Q: What does GGA-PBEsol give for Ruddlesden-Popper Ca2ZrO4 ((001) film at -2% biaxial strain, space group Pbca) (remark: not checked against measurements)?
A: The strain energy relative to the stress-free cell is 63.3 meV per formula unit and the mean in-plane stress (positive if tensile) is -4.4 GPa.

Q: What does transition-state theory on optB88-vdW//r2SCAN+rVV10 give for the reaction C6H6N* + H2O → aniline + OH* at a full inhibitor layer of aniline (bound by aniline → C6H6N* + ½ H2; 2.0 per nm²) on clean (0001) surface of cobalt (1.47 nm² surface unit cell, gas-phase pressure of 10 Pa) (remark: r2SCAN+rVV10 missed its lab check on layers' densities and losses; an unconfirmed saddle; includes a rearrangement of the surface; the loss may only thin the layer; the reference surface isn't in its lowest form; the saddle covers only part of the step; the top comes before the co-reactant splits; with estimated vibrations)?
A: The log10 of the net rate per site in s⁻¹, ignoring competing reactions (150 °C) is 0.8, the log10 of the net rate per site in s⁻¹, ignoring competing reactions (250 °C) is 2.0, the log10 of the net rate per site in s⁻¹, ignoring competing reactions (350 °C) is 2.8 and the log10 of the net rate per site in s⁻¹, ignoring competing reactions (450 °C) is 3.3.

Q: What does r2SCAN+rVV10 give for Gd-doped, O-deficient tetragonal Hf0.5Zr0.5O2 (P42/nmc) with Gd on 12.5% of cation sites and compensating vacancies on 3.12% of O sites (epitaxially strained to the (001) plane of the polar phase at -2% biaxial strain, in its own lowest-energy orientation, single Hf14Zr14Gd4O62 SQS) (remark: not checked against measurements; the tetragonal cell is distorted, and is tetragonal only on average; nearer to cubic than to tetragonal)?
A: The shortest edge of the pseudocubic cell is 4.985 Å, the middle edge of the pseudocubic cell is 5.162 Å and the longest edge of the pseudocubic cell is 5.195 Å.

Task: estimate the HSE06 on r2SCAN geometries result for Zn_i in amorphous In2O3 (q = +2, midgap Fermi level, mean over the most stable site in each supercell) (remark: not checked against measurements; a learned potential made the glass).
Answer: solution energy (against a free Zn atom) -4.47 eV

Q: What does HSE06 ΔSCF on r2SCAN+rVV10 geometries give for a surface Si atom (bonded to 3 N, and to O of the adsorbate; 2.3 Å below the adsorbate-free surface's top heavy atom) beside reacted Mo(CO)6 (turned into C6H2MoNO6 (with NH2 from the slab, on Si)) on amorphous Si3N4 with 4.3 NH2 and 4.3 NH per nm² (coverage 0.86 per nm²) (remark: its lab check passed, but had no case like this; one small patch, and a learned potential made the glass; the surface is metastable, as it has a lower form; other products may be lower)?
A: The core-level Si 2p3/2 binding energy (from the vacuum level of the adsorbate-free surface, calibrated to one measured line) is 105.51 eV and the core-level Si 2p3/2 binding-energy shift (relative to the substrate's own line) is 0.24 eV.

Task: estimate the PBEsol (partly with r2SCAN force constants) + T-matrix and Boltzmann transport result for a nitrogen atom occupying a carbon lattice site in 4H-carborundum [P63mc, no. 186] (polytype 4H, site C_h, q = +1, N_def = 1E20 cm^-3, carrier scattering excluded, direction-averaged) (remark: the same calculation in r2SCAN missed its lab check on dopants that give free carriers).
Answer: lattice thermal conductivity at 300 K (with only the defect's mass change) 424 W/(m K)

Task: estimate the r2SCAN+rVV10 result for tris(dimethylamino)silane adsorbed on a full inhibitor layer of (dimethylamino)trimethylsilane (bound by SiMe3(NMe2) + H* → SiC3H9* + C2H7N; 2.8 per nm²), less one molecule per cell, on amorphous SiO2 film surface with an areal OH density of 4.1/nm² (lateral cell area: 1.45 nm²) (remark: not checked against measurements; one patch of a glass that a learned potential made; the slab has a lower form).
Answer: molecular adsorption energy (negative if bound) -0.70 eV

Task: estimate the BEEF-vdW on rescaled rev-vdW-DF2 geometries result for stepped Ru(10-15) with one Ru atom at a depth of 2.3 Å replaced by Ag (remark: the same calculation in rev-vdW-DF2 missed its lab check on pure metals).
Answer: substitution energy (Ag taken from solid Ag, Ru returned to solid Ru) 1.92 eV and segregation energy (from the like site 3.9 Å deep, negative if this site is favored) 0.14 eV

Q: What does r2SCAN ΔSCF on r2SCAN+rVV10 geometries give for a Si atom (bonded to 3 H and C, and to 2 Cu of the surface) of intact adsorbed SiH3Me on pristine copper (111) substrate (adsorbed at a surface density of 1.14 × 10¹⁴ per cm²) (remark: its lab check passed, but had no case like this)?
A: The core-level Si 2p3/2 binding energy (from the Fermi level, calibrated to one measured line) is 100.17 eV.

Task: estimate the r2SCAN meta-GGA result for a Zn atom (bonded to 4 O at 1.91 to 2.22 Å) in amorphous In-Ga-Zn-O (In:Ga:Zn = 5:1:6) (non-defective cell, melt-quench realization 1) (remark: such values missed their lab check; a learned potential made the glass).
Answer: quadrupole coupling C_Q of ⁶⁷Zn 27.2 MHz and field-gradient asymmetry η 0.19

Q: What does RPBE//r2SCAN+rVV10 give for the reaction SiHCl* → Si* + HCl(g) (elimination from an adsorbed fragment; the group's Cl leaves with one of its own H atoms) bridging neighbouring atoms of two dimers in one row (Ge and Ge) on otherwise bare Si(001)-2×1 with a single-atomic-layer Ge termination (2.36 nm² slab cell) (remark: not checked against measurements; a lower path may exist; the products lie above the transition state; the saddle covers only part of the step)?
A: The activation barrier (from the start of the path) is 1.09 eV and the overall barrier (largest rise from any state to a later one, desorption included) is 1.30 eV.

Q: What does r2SCAN+rVV10 give for an orthorhombic (Pca2_1) Hf0.5Zr0.5O2(001) ferroelectric capacitor with Ti-terminated TiN(111) electrodes at zero bias (8 cation planes thick, ordered alloy, rock-salt TiN strained to fit the film, abrupt single-domain model, polarization counted from cubic fluorite, polarized from bottom to top, with one O vacancy between cation planes 6 and 7 from the bottom, on a site that is threefold in the bulk, one per 79 Å², neutral cell, planes counted from the interface that the polarization points away from) (remark: not checked against measurements; the film became distorted at an interface)?
A: The defect-induced band shift relative to the Fermi level in cation plane 1 is 0.00 eV, the defect-induced band shift relative to the Fermi level in cation plane 2 is 0.00 eV, the defect-induced band shift relative to the Fermi level in cation plane 3 is 0.01 eV, the defect-induced band shift relative to the Fermi level in cation plane 4 is 0.02 eV, the defect-induced band shift relative to the Fermi level in cation plane 5 is 0.03 eV and the defect-induced band shift relative to the Fermi level in cation plane 6 is 0.05 eV.

Q: What does r2SCAN meta-GGA give for an O atom (bonded to 1 In, 1 Ga and 1 Zn; 3.24 Å from the defect) at an O vacancy holding one H (charge -1; as H on metal; the missing O was bonded to 2 Ga and 1 Zn; nearest metals Ga at 1.9 Å, Zn at 2.5 Å, Ga at 2.9 Å, Ga at 3.1 Å and In at 3.6 Å) in amorphous InGaZnO4 (remark: such values missed their lab check; a learned potential made the glass; metals trap two of the electrons, and in HSE06 such forms are almost never as stable as charge +1; includes a lasting rearrangement of the glass)?
A: The quadrupole coupling C_Q of ¹⁷O is 6.13 MHz and the field-gradient asymmetry η is 0.23.

Q: What does optB88-vdW//r2SCAN+rVV10 give for the reaction OH* + OctPO3H2 → C8H18O3P* + H2O (OctPO3H2 = octylphosphonic acid) on amorphous Al2O3 with 7.2 OH per nm² (2.22 nm² cell) (remark: not checked against measurements; one patch of a glass that a learned potential made; the path is probably at a poor site; the slab has a lower form)?
A: The reaction energy (from the separated reactants to the separated products, with the surface annealed) is -1.48 eV.

Task: estimate the r2SCAN meta-GGA result for an O atom (neighbours Ga at 1.89 Å (which has 4 O), Ga at 1.90 Å (5 O), Ga at 1.99 Å (4 O); 3.97 Å from the defect) at an O vacancy holding one H (charge +1; as H on metal; the missing O was bonded to 2 Ga and 1 Zn; nearest metals Zn at 1.9 Å, Ga at 2.1 Å, Ga at 2.2 Å, Ga at 3.2 Å and Zn at 3.2 Å) in amorphous Ga-Zn oxide (Ga:Zn = 1:1) (remark: not checked against measurements; a learned potential made the glass; without the cell's charged background, about 0.2 eV higher per unit of positive charge; with the core hole its sign may differ).
Answer: initial-state O 1s binding-energy shift (relative to its element's mean in the defect-free film) 0.28 eV and initial-state O 1s binding-energy shift (relative to the same atom without the defect) 1.03 eV

Q: What does ωB97M-V/C-PCM//B3LYP-D4 give for F⁻-induced Si–N bond scission in the SiCN model cluster Si(NH2)3-NHSi(CH3)3 in water (3 extra explicit H2O, [etchant] = 1 M, associative pathway) (remark: this method missed its lab check; ωB97M-V's Si-N barriers are far below those from measured etch rates)?
A: The Gibbs energy barrier at 25 °C (largest rise from the reactants or any minimum reached first) is 96.6 kJ/mol and the log10 of the Eyring rate per bond in s⁻¹ (25 °C, 1 mol/L of etchant) is -4.1.

Task: estimate the r2SCAN+rVV10//rev-vdW-DF2 result for CH2C* → CHC* + H* on the Al-terminated Al3Ta(110) surface (remark: the same calculation in rev-vdW-DF2 missed its lab check).
Answer: activation barrier from the adsorbed reactant 1.34 eV

Task: estimate the LAK on r2SCAN geometries result for an O atom (bonded to 1 In and 2 Ga; 3.30 Å from the defect) at an O vacancy holding one H (charge +1; as H on metal; the missing O was bonded to 2 In, 1 Ga and 1 Zn; nearest metals Ga at 1.7 Å, In at 2.1 Å, In at 2.6 Å, Zn at 2.6 Å and Ga at 3.7 Å) in amorphous In-Ga-Zn-O (In:Ga:Zn = 1:3:2) (remark: such values missed their lab check; a learned potential made the glass).
Answer: quadrupole coupling C_Q of ¹⁷O 4.23 MHz

Q: What does HSE06 hybrid DFT give for V_Ge near the interface of Si0.75Ge0.25 grown pseudomorphically on Si(001) (in the Si0.75Ge0.25, 3.4 Å away from interface 1, site bonded to 2 germanium and 2 silicon atoms) (remark: one site in one model; includes a wider rearrangement of the stack; this method missed its lab check)?
A: The transition level above valence band of Si0.75Ge0.25 (0/-1) is 0.50 eV, the transition level below conduction band of Si0.75Ge0.25 (0/-1) is 0.41 eV, the transition level above valence band of Si (0/-1) is 0.76 eV, the transition level below conduction band of Si (0/-1) is 0.36 eV, the transition level above valence band of Si0.75Ge0.25 (-1/-2) is 0.66 eV and the transition level below conduction band of Si0.75Ge0.25 (-1/-2) is 0.25 eV.

Q: What does r2SCAN+rVV10//rev-vdW-DF2 give for Ti(NH)F(a) → TiNF(a) + H(a) on TiN(100)-N/Ti (remark: the same calculation in rev-vdW-DF2 missed its lab check; the barrier may be too low, as DFT didn't follow the whole path)?
A: The activation barrier from the adsorbed reactant is 1.02 eV.

Task: estimate the TASK result for missing O atom near the interface of amorphous HfO2 with amorphous InGaZn4O7 (6.7 Å from interface 1 on the amorphous InGaZn4O7 side) (remark: one site in one model; the glass itself may hold the carrier; a lower structure may be missing; the same calculation in HSE06 missed its lab check).
Answer: transition level above valence band of amorphous InGaZn4O7 (+2/0) 2.24 eV

Task: estimate the DD-RSH-CAM result for an interstitial argon atom in magnesia (MgO) [Fm-3m, no. 225] (remark: the guest may have taken a host atom's site; this charge state isn't settled).
Answer: distance from the Ar atom to its nearest neighbour, Mg (charge +4) 2.33 Å

Q: What does RPBE//rev-vdW-DF2 give for the reaction NiCp2* → Ni(Cp)* + (Cp)* on Ni-terminated δ-Ni2Si(100) (axes b < a < c) precovered with 6.4 CH3 per nm² (simulation cell of 1.57 nm² in the surface plane) (remark: a lower path may have been missed; DFT didn't follow the whole path)?
A: The energy of the transition state relative to the gas-phase reactant is 2.52 eV.

Task: estimate the rev-vdW-DF2 result for breakdown of CH2NCH already adsorbed on Hf/N-terminated HfN(100) into CH2* and HCN* (remark: the program warned about an electronic state).
Answer: N-C distance in the transition state (breaking bond) 1.93 Å, magnitude of the transition state's imaginary frequency (rigid slab) 440 cm-1, net Bader charge on the adsorbate in the transition state -1.62 e and zero-point correction to the forward barrier -0.08 eV

Task: estimate the HSE06 hybrid DFT result for an interstitial gold atom in bixbyite indium sesquioxide (in the energetically most favorable arrangement on its migration route) (remark: not checked against measurements).
Answer: lowest principal value of the elastic dipole (positive if it expands the crystal) (charge +3, Fermi level at the valence band top) 16.4 eV, middle principal value of the elastic dipole (positive if it expands the crystal) (charge +3, Fermi level at the valence band top) 22.7 eV and highest principal value of the elastic dipole (positive if it expands the crystal) (charge +3, Fermi level at the valence band top) 25.3 eV

Task: estimate the rev-vdW-DF2 result for MoO(PhEt) adsorbed on Mo(110) (PhEt: ethylbenzene).
Answer: C-H bond length within the adsorbate 1.16 Å and Mo-O bond length within the adsorbate 2.08 Å

Q: What does ωB97M-V//ωB97X-D3(BJ) give for gaseous GaMe(AsH3) (name: (arsine)(methyl)gallium)?
A: The change in the cation's energy on relaxing from the neutral's geometry is -0.44 eV.

Q: What does r2SCAN-D4//ωB97X-D3(BJ) give for the gas-phase dissociative ionization e⁻ + Ga(allyl)Me → GaMe⁺ + allyl + 2 e⁻ (remark: not checked against measurements)?
A: The thermochemical threshold energy at 0 K is 8.52 eV.

Q: What does ωB97M-V//ωB97X-D3(BJ) give for gaseous IrF2 (name: iridium difluoride) (remark: not checked against measurements; includes a large, rough spin-orbit shift)?
A: The vertical electron affinity is 2.42 eV and the anion vertical detachment energy is 2.57 eV.

Task: estimate the a collision-limit estimate on CCSD(T)//PBE0-D3(BJ) result for the gas-phase reaction HfEt(OMe)3 → HfEt(OMe)2 + OMe (remark: not checked against measurements).
Answer: log10 of an upper bound on the high-pressure rate constant in s⁻¹ (200 °C) -38.6, log10 of an upper bound on the high-pressure rate constant in s⁻¹ (300 °C) -28.4 and log10 of an upper bound on the high-pressure rate constant in s⁻¹ (400 °C) -21.2

Task: estimate the ωB97M-V/C-PCM//B3LYP-D4 result for the aqueous cleavage of the Si-Si bond of SiH2-SiH2 in the ring SiH2(SiH2)3 (a cluster model of amorphous silicon) by F⁻ (3 extra explicit H2O, [etchant] = 1 M, associative pathway) (remark: this method missed its lab check; no saddle was found, so a constrained structure stands in for it).
Answer: Gibbs energy of the third transition state relative to the separated reactants (Si-O forms, 25 °C) 29.6 kJ/mol

Q: What does RPBE give for Si at the Σ5 (310)[001] symmetric tilt grain boundary in fcc Ir (1.07 solute atoms per nm²) (remark: the same calculation in r2SCAN missed its lab check)?
A: The segregation energy from its most stable site in bulk Ir (negative if bound) (most stable site) is -0.89 eV.